Computed values

(0001) hexagonal K3Sb surface, t_film = 10.7 Å
functional: HSE06@PBE
electron affinity: 1.69 eV
expt.: K3Sb (hexagonal, P63/mmc): electron affinity 1.6 eV (n-type photocathode)